Co4CeB4 (No. 137); r²SCAN; density: 7.83 g/cm³; energy above competing phases: 5 meV/atom; cohesive energy: 5.69 eV/atom; states at Fermi level: 0.26 per eV per atom